Calculated properties

Crystal & Case & Theory & Remark & ΔSBH for electrons (positive = increase in effective work function) [eV] \\
\hline
C_N in the a-HfO2/a-SiO2 stack between TiN(001) contacts with 1.7 excess O per nm² & in the electrode's outer plane at interface 1 (with the amorphous HfO2), at a site bonded to 5 Ti, 8.6×10¹³ per cm² & DFT-HSE06 & one site in one model; only its sign was checked against measurements & -0.01 \\